hydroxyl-covered (0001) plane of α-phase Al2O3 with 15.3 × 10¹⁴ bridging OH groups per cm², ordered monolayer of the aminosilane C8H21NSi (O-H* + R-SiMe2(NMe2) → O-SiMe2R* + HNMe2, R = butyl) by optB88-vdW on rev-vdW-DF2 geometries (remark: not checked against measurements; a small difference, which magnifies errors) -> ΔE_rxn per additional molecule for a coverage change from 2.04 to 2.56 nm⁻² (exothermic if negative) -0.9 eV, ΔE_rxn per additional molecule for a coverage change from 2.56 to 3.41 nm⁻² (exothermic if negative) 2.7 eV